## AsLaO4 (I4_1/amd, no. 141)
r2SCAN shifted to the HSE06 gap results
refractive index in the long-wavelength limit: 1.79
ε∞: 3.21
index of refraction n for 589 nm light: 1.81
static electronic birefringence: 0.073
birefringence at 589 nm: 0.075
constringence: 53

## AlNbO4 (C2/m, no. 12)
r2SCAN shifted to the HSE06 gap results
refractive index in the long-wavelength limit: 1.97
ε∞: 3.89
index of refraction n for 589 nm light: 2.01
static electronic birefringence: 0.086
birefringence at 589 nm: 0.090
constringence: 34

## AgBaBiSe3 (P2_1/m, no. 11)
r2SCAN+rVV10 shifted to the HSE06 gap results
refractive index in the long-wavelength limit: 2.97
ε∞: 8.80
index of refraction n for 589 nm light: 3.42
static electronic birefringence: 0.138
birefringence at 589 nm: 0.198
photon energy hν at the 1 per micron onset of direct absorption: 2.22 eV

## BaRh(BO3)2 (R-3)
r2SCAN shifted to the HSE06 gap results
refractive index in the long-wavelength limit: 2.15
ε∞: 4.62
index of refraction n for 589 nm light: 2.21
static electronic birefringence: 0.458
birefringence at 589 nm: 0.866
photon energy hν at the 1 per micron onset of direct absorption: 1.74 eV

## Br6Cs2KLa (P2_1/c, no. 14)
r2SCAN+rVV10 shifted to the HSE06 gap results
refractive index in the long-wavelength limit: 1.68
ε∞: 2.82
index of refraction n for 589 nm light: 1.71
static electronic birefringence: 0.008
birefringence at 589 nm: 0.009
constringence: 37

## Cu2MnO5 (P-1)
r2SCAN+U shifted to the HSE06 gap results
refractive index in the long-wavelength limit: 3.33
ε∞: 11.1
index of refraction n for 589 nm light: 2.65
static electronic birefringence: 0.635
birefringence at 589 nm: 1.550
photon energy hν at the 1 per micron onset of direct absorption: 1.35 eV

## AgO3Ru (R-3, no. 148)
r2SCAN shifted to the HSE06 gap results
refractive index in the long-wavelength limit: 3.24
ε∞: 10.5
index of refraction n for 589 nm light: 3.94
static electronic birefringence: 0.392
birefringence at 589 nm: 0.729
photon energy hν at the 1 per micron onset of direct absorption: 1.62 eV

## CeLi2Rb2Te4 (C2/m, no. 12)
r2SCAN+rVV10 shifted to the HSE06 gap results
refractive index in the long-wavelength limit: 2.52
ε∞: 6.35
index of refraction n for 589 nm light: 3.15
static electronic birefringence: 0.182
birefringence at 589 nm: 0.650
photon energy hν at the 1 per micron onset of direct absorption: 1.65 eV

## CaHfO3 (R-3c, no. 167)
r2SCAN shifted to the HSE06 gap results
refractive index in the long-wavelength limit: 1.95
ε∞: 3.81
index of refraction n for 589 nm light: 1.98
static electronic birefringence: 0.039
birefringence at 589 nm: 0.040
constringence: 44

## AgCr2O8Tb (I-4m2, no. 119)
r2SCAN shifted to the HSE06 gap results
refractive index in the long-wavelength limit: 2.28
ε∞: 5.22
index of refraction n for 589 nm light: 2.45
static electronic birefringence: 0.104
birefringence at 589 nm: 0.119
photon energy hν at the 1 per micron onset of direct absorption: 2.81 eV

## Cs2F12RbV3 (P-1, no. 2)
r2SCAN+U shifted to the HSE06 gap results
refractive index in the long-wavelength limit: 1.52
ε∞: 2.30
index of refraction n for 589 nm light: 1.53
static electronic birefringence: 0.046
birefringence at 589 nm: 0.043
constringence: 36

## Li7Nb8O24 (P1, no. 1)
r2SCAN shifted to the HSE06 gap results
refractive index in the long-wavelength limit: 2.20
ε∞: 4.82
index of refraction n for 589 nm light: 2.34
static electronic birefringence: 0.139
birefringence at 589 nm: 0.274
photon energy hν at the 1 per micron onset of direct absorption: 2.27 eV